Simulation summary

Crystal & System & Theory & Remark & Result \\
\hline
amorphous SiO2 with 4.1 OH per nm² & tricarbonyl(trimethylenemethane)ruthenium adsorbed on a full inhibitor layer of 1,2,4-triazole (bound by triazole + OH* → C2H2N3* + H2O; 3.4 per nm²), less one molecule per cell,, 1.45 nm² cell & transition-state theory on r2SCAN+rVV10 & not checked against measurements; one patch of a glass that a learned potential made; the slab has a lower form; with estimated vibrations & Arrhenius activation energy Ea,des for desorption of the intact molecule, T = 250 °C 0.55 eV; log10(A_des / s⁻¹) for molecular desorption at 250 °C 17.6; common logarithm of k_des in s⁻¹ for the molecularly adsorbed species leaving intact at 150 °C 11.0; common logarithm of k_des in s⁻¹ for the molecularly adsorbed species leaving intact at 250 °C 12.2; common logarithm of k_des in s⁻¹ for the molecularly adsorbed species leaving intact at 350 °C 13.1 \\
model native oxide of Mo: a-MoO3, 4.1 OH nm⁻² & tricarbonyl(trimethylenemethane)ruthenium adsorbed on a full inhibitor layer of acetic acid (bound by AcOH + OH* → C2H3O2* + H2O; 4.1 per nm²), 1.46 nm² cell & transition-state theory on HSE06-D3(BJ)//r2SCAN+rVV10 & not checked against measurements; a structure isn't fully relaxed; one patch of a glass that a learned potential made; the reference layer relaxed to a lower form; with estimated vibrations & Arrhenius activation energy Ea,des for desorption of the intact molecule, T = 250 °C 0.47 eV; common logarithm of k_des in s⁻¹ for the molecularly adsorbed species leaving intact at 150 °C 11.9; common logarithm of k_des in s⁻¹ for the molecularly adsorbed species leaving intact at 250 °C 13.0 \\
TiN(111) ending in a complete oxygen layer at the would-be nitrogen sites, with every third O atom bonded to H & HfI4 adsorbed, 0.93 nm² cell & transition-state theory on rev-vdW-DF2//r2SCAN+rVV10 & not checked against measurements & Arrhenius activation energy Ea,des for desorption of the intact molecule, T = 250 °C 1.12 eV; common logarithm of k_des in s⁻¹ for the molecularly adsorbed species leaving intact at 150 °C 4.7; common logarithm of k_des in s⁻¹ for the molecularly adsorbed species leaving intact at 250 °C 7.3; common logarithm of k_des in s⁻¹ for the molecularly adsorbed species leaving intact at 350 °C 9.0; common logarithm of k_des in s⁻¹ for the molecularly adsorbed species leaving intact at 450 °C 10.2 \\
amorphous Al2O3 with 7.2×10¹⁴ OH/cm² & Mo(CO)6 adsorbed on a full inhibitor layer of iodoethane (bound by EtI + H* → C2H5* + HI; 4.5 per nm²), less one molecule per cell,, 1.11 nm² cell & transition-state theory on ωB97M-V//r2SCAN+rVV10 & not checked against measurements; one patch of a glass that a learned potential made; the slab has a lower form; with estimated vibrations & Arrhenius activation energy Ea,des for desorption of the intact molecule, T = 250 °C 0.54 eV; common logarithm of k_des in s⁻¹ for the molecularly adsorbed species leaving intact at 150 °C 10.0; common logarithm of k_des in s⁻¹ for the molecularly adsorbed species leaving intact at 250 °C 11.2; common logarithm of k_des in s⁻¹ for the molecularly adsorbed species leaving intact at 350 °C 12.0 \\
amorphous HfO2 with 6.7×10¹⁴ OH/cm² & tricarbonyl(trimethylenemethane)ruthenium adsorbed on a full inhibitor layer of (dimethylamino)trimethylsilane (bound by SiMe3(NMe2) + H* → SiC3H9* + C2H7N; 2.5 per nm²), less one molecule per cell,, 1.19 nm² cell & transition-state theory on r2SCAN+rVV10 & not checked against measurements; one patch of a glass that a learned potential made; with estimated vibrations & Arrhenius activation energy Ea,des for desorption of the intact molecule, T = 250 °C 0.66 eV; log10(A_des / s⁻¹) for molecular desorption at 250 °C 17.6; common logarithm of k_des in s⁻¹ for the molecularly adsorbed species leaving intact at 150 °C 9.6; common logarithm of k_des in s⁻¹ for the molecularly adsorbed species leaving intact at 250 °C 11.2; common logarithm of k_des in s⁻¹ for the molecularly adsorbed species leaving intact at 350 °C 12.2 \\
bare W(110) & tetraisopropoxohafnium adsorbed on a full inhibitor layer of butanethiol (bound by BuSH → C4H9* + S* + ½ H2; 2.7 per nm²), 1.48 nm² cell & transition-state theory on optB88-vdW//r2SCAN+rVV10 & not checked against measurements; its electronic state is in doubt; with estimated vibrations & Arrhenius activation energy Ea,des for desorption of the intact molecule, T = 250 °C 1.22 eV; common logarithm of k_des in s⁻¹ for the molecularly adsorbed species leaving intact at 150 °C 5.3; common logarithm of k_des in s⁻¹ for the molecularly adsorbed species leaving intact at 250 °C 8.1; common logarithm of k_des in s⁻¹ for the molecularly adsorbed species leaving intact at 350 °C 10.0 \\
clean Ge(100)-p(2×2) with buckled dimers & SiH2Cl2 adsorbed, 1.28 nm² cell & transition-state theory on HSE06-D3(BJ)//r2SCAN+rVV10 & not checked against measurements & Arrhenius activation energy Ea,des for desorption of the intact molecule, T = 250 °C 0.56 eV; common logarithm of k_des in s⁻¹ for the molecularly adsorbed species leaving intact at 150 °C 9.2; common logarithm of k_des in s⁻¹ for the molecularly adsorbed species leaving intact at 250 °C 10.6; common logarithm of k_des in s⁻¹ for the molecularly adsorbed species leaving intact at 350 °C 11.4; common logarithm of k_des in s⁻¹ for the molecularly adsorbed species leaving intact at 450 °C 12.0 \\
amorphous Si3N4 film surface with NH2 and NH site densities of 4.3 and 4.3 nm⁻², respectively & methylsilane adsorbed, 1.16 nm² cell & transition-state theory on HSE06-D3(BJ)//r2SCAN+rVV10 & not checked against measurements; one patch of a glass that a learned potential made; the slab has a lower form & Arrhenius activation energy Ea,des for desorption of the intact molecule, T = 250 °C 0.41 eV; common logarithm of k_des in s⁻¹ for the molecularly adsorbed species leaving intact at 150 °C 10.9; common logarithm of k_des in s⁻¹ for the molecularly adsorbed species leaving intact at 250 °C 11.9; common logarithm of k_des in s⁻¹ for the molecularly adsorbed species leaving intact at 350 °C 12.5; common logarithm of k_des in s⁻¹ for the molecularly adsorbed species leaving intact at 450 °C 12.9 \\
hydroxylated monoclinic ZrO2(-111), with 4.5 bridging OH per nm² & bis(ethylcyclopentadienyl)ruthenium adsorbed on a full inhibitor layer of 3-hexyne (bound by hexyne + H* → C6H11*; 3.0 per nm²), 1.33 nm² cell & transition-state theory on optB88-vdW//r2SCAN+rVV10 & not checked against measurements; with estimated vibrations & Arrhenius activation energy Ea,des for desorption of the intact molecule, T = 250 °C 0.80 eV; common logarithm of k_des in s⁻¹ for the molecularly adsorbed species leaving intact at 150 °C 8.7; common logarithm of k_des in s⁻¹ for the molecularly adsorbed species leaving intact at 250 °C 10.6; common logarithm of k_des in s⁻¹ for the molecularly adsorbed species leaving intact at 350 °C 11.8 \\
bare Co(0001) & MoCl5 adsorbed on a full inhibitor layer of (dimethylamino)trimethylsilane (bound by SiMe3(NMe2) → SiC5H14N* + ½ H2; 2.0 per nm²), less one molecule per cell,, 1.47 nm² cell & transition-state theory on optB88-vdW//r2SCAN+rVV10 & not checked against measurements; with estimated vibrations & Arrhenius activation energy Ea,des for desorption of the intact molecule, T = 400 °C 4.53 eV; common logarithm of k_des in s⁻¹ for the molecularly adsorbed species leaving intact at 250 °C -25.8; common logarithm of k_des in s⁻¹ for the molecularly adsorbed species leaving intact at 400 °C -16.0; common logarithm of k_des in s⁻¹ for the molecularly adsorbed species leaving intact at 550 °C -9.9 \\
bare Ru(0001) & H2 adsorbed on a full inhibitor layer of methanesulfonic acid (bound by MeSO3H → CH3SO3* + ½ H2; 5.7 per nm²), 1.57 nm² cell & transition-state theory on r2SCAN+rVV10 & this method missed its lab check on layers' densities and losses; the reference surface relaxed to a lower form & Arrhenius activation energy Ea,des for desorption of the intact molecule, T = 250 °C 0.68 eV; log10(A_des / s⁻¹) for molecular desorption at 250 °C 14.8; common logarithm of k_des in s⁻¹ for the molecularly adsorbed species leaving intact at 150 °C 6.8; common logarithm of k_des in s⁻¹ for the molecularly adsorbed species leaving intact at 250 °C 8.3; common logarithm of k_des in s⁻¹ for the molecularly adsorbed species leaving intact at 350 °C 9.4; common logarithm of k_des in s⁻¹ for the molecularly adsorbed species leaving intact at 450 °C 10.1 \\
amorphous WO3 with 4.1 OH per nm² (a model of tungsten's native oxide) & HfCl4 adsorbed on a full inhibitor layer of (dimethylamino)trimethylsilane (bound by SiMe3(NMe2) + H* → SiC3H9* + C2H7N; 2.7 per nm²), less one molecule per cell,, 1.46 nm² cell & transition-state theory on optB88-vdW//r2SCAN+rVV10 & not checked against measurements; one patch of a glass that a learned potential made; with estimated vibrations & Arrhenius activation energy Ea,des for desorption of the intact molecule, T = 250 °C 1.15 eV; common logarithm of k_des in s⁻¹ for the molecularly adsorbed species leaving intact at 150 °C 4.0; common logarithm of k_des in s⁻¹ for the molecularly adsorbed species leaving intact at 250 °C 6.6; common logarithm of k_des in s⁻¹ for the molecularly adsorbed species leaving intact at 350 °C 8.4 \\
bare (111) face of copper & RuO4 adsorbed on a full inhibitor layer of butylamine (bound by BuNH2 → C4H10N* + ½ H2; 6.1 per nm²), 1.48 nm² cell & transition-state theory on r2SCAN+rVV10 & not checked against measurements; it binds more strongly between the inhibitors; the adsorbed precursor is ionized, so this holds only at about one per cell; with estimated vibrations & Arrhenius activation energy Ea,des for desorption of the intact molecule, T = 250 °C 0.74 eV; log10(A_des / s⁻¹) for molecular desorption at 250 °C 15.4; common logarithm of k_des in s⁻¹ for the molecularly adsorbed species leaving intact at 150 °C 6.6; common logarithm of k_des in s⁻¹ for the molecularly adsorbed species leaving intact at 250 °C 8.3; common logarithm of k_des in s⁻¹ for the molecularly adsorbed species leaving intact at 350 °C 9.4 \\
amorphous TiO2 with 4.1×10¹⁴ OH/cm² & H2O adsorbed on a full inhibitor layer of acetic acid (bound by AcOH + OH* → C2H3O2* + H2O; 4.1 per nm²), 1.46 nm² cell & transition-state theory on ωB97M-V//r2SCAN+rVV10 & r2SCAN+rVV10 missed its lab check on layers' densities and losses; includes a rearrangement of the surface; one patch of a glass that a learned potential made & Arrhenius activation energy Ea,des for desorption of the intact molecule, T = 250 °C 0.49 eV; common logarithm of k_des in s⁻¹ for the molecularly adsorbed species leaving intact at 150 °C 11.5; common logarithm of k_des in s⁻¹ for the molecularly adsorbed species leaving intact at 250 °C 12.6 \\
bare (110) face of molybdenum & H2 adsorbed on a full inhibitor layer of methoxytrimethylsilane (bound by SiMe3(OMe) → SiC4H11O* + ½ H2; 2.6 per nm²), 1.54 nm² cell & transition-state theory on optB88-vdW//r2SCAN+rVV10 & r2SCAN+rVV10 missed its lab check on layers' densities and losses; the adsorbed molecule has a nearly broken bond & Arrhenius activation energy Ea,des for desorption of the intact molecule, T = 250 °C 0.31 eV; common logarithm of k_des in s⁻¹ for the molecularly adsorbed species leaving intact at 150 °C 10.9; common logarithm of k_des in s⁻¹ for the molecularly adsorbed species leaving intact at 250 °C 11.6; common logarithm of k_des in s⁻¹ for the molecularly adsorbed species leaving intact at 350 °C 12.1; common logarithm of k_des in s⁻¹ for the molecularly adsorbed species leaving intact at 450 °C 12.4 \\
Cu2O(100) with 5.6 bridging OH per nm² (a model of copper's native oxide) & tricarbonyl(trimethylenemethane)ruthenium adsorbed on a full inhibitor layer of (dimethylamino)trimethylsilane (bound by SiMe3(NMe2) + H* → SiC3H9* + C2H7N; 2.8 per nm²), less one molecule per cell,, 1.43 nm² cell & transition-state theory on rev-vdW-DF2//r2SCAN+rVV10 & not checked against measurements; with estimated vibrations & Arrhenius activation energy Ea,des for desorption of the intact molecule, T = 250 °C 0.47 eV; common logarithm of k_des in s⁻¹ for the molecularly adsorbed species leaving intact at 150 °C 11.9; common logarithm of k_des in s⁻¹ for the molecularly adsorbed species leaving intact at 250 °C 13.0 \\
bare (111) face of platinum & MoCl5 adsorbed on a full inhibitor layer of ethanol (bound by EtOH → C2H5O* + ½ H2; 4.2 per nm²), 1.67 nm² cell & transition-state theory on optB88-vdW//r2SCAN+rVV10 & not checked against measurements; the reference layer relaxed to a lower form; with estimated vibrations & Arrhenius activation energy Ea,des for desorption of the intact molecule, T = 400 °C 0.84 eV; common logarithm of k_des in s⁻¹ for the molecularly adsorbed species leaving intact at 250 °C 10.1; common logarithm of k_des in s⁻¹ for the molecularly adsorbed species leaving intact at 400 °C 11.9; common logarithm of k_des in s⁻¹ for the molecularly adsorbed species leaving intact at 550 °C 13.0 \\